crystal	symmetry	theory	ΔHf [eV/atom]
triclinic C₁₇H₁₅ClO₃S	P1̄	r²SCAN+rVV10	-0.17
monoclinic K₂SiS₄	C2/m	r²SCAN+rVV10	-1.12
monoclinic Ag₅Se₂F₂	C2/m	r²SCAN	-0.56
tetragonal intermetallic Ti₈Al	I4/mmm	r²SCAN	-0.08
Fe3B4	Immm	r²SCAN	-0.15
monoclinic intermetallic Ag₄ZnGa₅	C2/m	r²SCAN	0.07
CaRhPN	P4/nmm	r²SCAN	-1.24
orthorhombic C₉H₂₀N₄	Cmc2₁	r²SCAN+rVV10	-0.12
monoclinic rubidium holmium erbium oxide (Rb₃HoEr₂O₆)	C2/m	r²SCAN	-3.01
InGeBr3	Cmcm	r²SCAN+rVV10	-0.63
orthorhombic Ag₃TeF₇	Cmc2₁	r²SCAN	-1.61
monoclinic barium zirconium sulfide (BaZrS₃)	C2/m	r²SCAN+rVV10	-2.10